## TlMnSbI$_{6}$ in P312, #149
PBEsol+DMFT results
largest long-lived d-shell local moment in the paramagnetic state: 4.871 μ_B
largest unscreened (instantaneous) d-shell local moment: 4.884 μ_B

## MnPd4Cu4 in I4/mmm, (100) surface, 7.9 Å film
PBEsol+DMFT results
largest long-lived d-shell local moment in the paramagnetic state: 3.898 μ_B
largest unscreened (instantaneous) d-shell local moment: 3.993 μ_B

## cubic PdSe$_{2}$, $\mathrm{Be_{Pd}}$ center, 1 in 8
PBEsol+DMFT results
largest long-lived d-shell local moment in the paramagnetic state: 0.115 μ_B
largest unscreened (instantaneous) d-shell local moment: 0.896 μ_B

## BaSrCaFeO$_{6}$ in F$\bar{4}$3m, #216, $\mathrm{Ba_{i}}^{0}$ center, 30-atom cell
PBEsol+DMFT results
largest long-lived d-shell local moment in the paramagnetic state: 2.851 μ_B
largest unscreened (instantaneous) d-shell local moment: 3.120 μ_B

## Mn$_{2}$CoAl in F$\bar{4}$3m, #216, $\mathrm{Li_{Co}}$ center, 1 in 8
PBEsol+DMFT results
largest long-lived d-shell local moment in the paramagnetic state: 3.320 μ_B
largest unscreened (instantaneous) d-shell local moment: 3.534 μ_B

## ZrTiAs2 in R3m, (11-20) surface, 3.7 Å film
PBEsol+DMFT results
largest long-lived d-shell local moment in the paramagnetic state: 0.593 μ_B
largest unscreened (instantaneous) d-shell local moment: 1.675 μ_B
quasiparticle mass renormalisation: 1.528

## Ni8Sb in I4/mmm
PBEsol+DMFT results
largest long-lived d-shell local moment in the paramagnetic state: 0.220 μ_B
largest unscreened (instantaneous) d-shell local moment: 1.022 μ_B
quasiparticle mass renormalisation: 1.909

## InCoTiSe$_{3}$ in P2$_{1}$/m, #11, $\mathrm{V_{In}}^{0}$ center, 36-atom cell
PBEsol+DMFT results
largest long-lived d-shell local moment in the paramagnetic state: 0.981 μ_B
largest unscreened (instantaneous) d-shell local moment: 1.638 μ_B

## ordered FeGa$_{0.5}$Al$_{0.5}$ in Pm$\bar{3}$m, #221, $\mathrm{Ge_{Ga}}$ center (site 1 of 2), 1 in 8
PBEsol+DMFT results
largest long-lived d-shell local moment in the paramagnetic state: 0.772 μ_B
largest unscreened (instantaneous) d-shell local moment: 1.853 μ_B

## Fe2CoPt3 in P2/m
PBEsol+DMFT results
largest long-lived d-shell local moment in the paramagnetic state: 2.708 μ_B
largest unscreened (instantaneous) d-shell local moment: 2.900 μ_B

## MnFe$_{7}$ in I4/mmm, #139, (100) facet, 3.9 Å film
PBEsol+DMFT results
largest long-lived d-shell local moment in the paramagnetic state: 3.114 μ_B
largest unscreened (instantaneous) d-shell local moment: 3.395 μ_B

## Mn$_{3}$Ir in Pm$\bar{3}$m, #221, (111) facet, 6.2 Å film
PBEsol+DMFT results
remark: doubtful: the result may owe much to the strain of another method's geometry
largest long-lived d-shell local moment in the paramagnetic state: 2.444 μ_B
largest unscreened (instantaneous) d-shell local moment: 3.010 μ_B

## Rh₂TbB₂C in I4/mmm
PBEsol+DMFT results
largest long-lived d-shell local moment in the paramagnetic state: 0.053 μ_B
largest unscreened (instantaneous) d-shell local moment: 1.224 μ_B
quasiparticle mass renormalisation: 1.052

## oP10-FeB$_{4}$
PBEsol+DMFT results
largest long-lived d-shell local moment in the paramagnetic state: 0.174 μ_B
largest unscreened (instantaneous) d-shell local moment: 1.597 μ_B
quasiparticle mass renormalisation: 1.179

## SrMnP in P4/nmm, #129, $\mathrm{P_{Mn}}^{0}$ center, 24-atom cell
PBEsol+DMFT results
largest long-lived d-shell local moment in the paramagnetic state: 1.610 μ_B
largest unscreened (instantaneous) d-shell local moment: 2.428 μ_B

## Hf3Co2Ga4 in P-6
PBEsol+DMFT results
largest long-lived d-shell local moment in the paramagnetic state: 0.144 μ_B
largest unscreened (instantaneous) d-shell local moment: 1.445 μ_B

## Ir$_{2}$CoZn in I$\bar{4}$m2, #119, (100) facet, 9.2 Å film
PBEsol+DMFT results
largest long-lived d-shell local moment in the paramagnetic state: 1.113 μ_B
largest unscreened (instantaneous) d-shell local moment: 1.696 μ_B
quasiparticle mass renormalisation: 1.722

## IrCoGe2 in Fm-3m, (110) surface, 6.3 Å film
PBEsol+DMFT results
largest long-lived d-shell local moment in the paramagnetic state: 0.589 μ_B
largest unscreened (instantaneous) d-shell local moment: 1.517 μ_B
quasiparticle mass renormalisation: 1.616

## SmCoGe, thin (100)-oriented layer, about 11 Å thick
PBEsol+DMFT results
largest long-lived d-shell local moment in the paramagnetic state: 0.203 μ_B
largest unscreened (instantaneous) d-shell local moment: 1.454 μ_B
quasiparticle mass renormalisation: 1.247

## Co$_{3}$Ni$_{5}$ in Cmmm, #65
PBEsol+DMFT results
largest long-lived d-shell local moment in the paramagnetic state: 1.244 μ_B
largest unscreened (instantaneous) d-shell local moment: 1.743 μ_B
quasiparticle mass renormalisation: 2.667

## Ti2Br4ICl in Pm
PBEsol+DMFT results
largest long-lived d-shell local moment in the paramagnetic state: 0.570 μ_B
largest unscreened (instantaneous) d-shell local moment: 1.468 μ_B
quasiparticle mass renormalisation: 1.639

## TaNbW$_{2}$C$_{3}$ in R3m, #160, $\mathrm{V_{W}}^{0}$ center (3-fold site), 28-atom cell
PBEsol+DMFT results
largest long-lived d-shell local moment in the paramagnetic state: 0.042 μ_B
largest unscreened (instantaneous) d-shell local moment: 1.694 μ_B

## CuAl2-type FeSn$_{2}$
PBEsol+DMFT results
remark: not the ground state
largest long-lived d-shell local moment in the paramagnetic state: 1.445 μ_B
largest unscreened (instantaneous) d-shell local moment: 2.149 μ_B

## YNi$_{2}$Al$_{2}$ in I4/mmm, #139
PBEsol+DMFT results
largest long-lived d-shell local moment in the paramagnetic state: 0.056 μ_B
largest unscreened (instantaneous) d-shell local moment: 0.986 μ_B
quasiparticle mass renormalisation: 1.140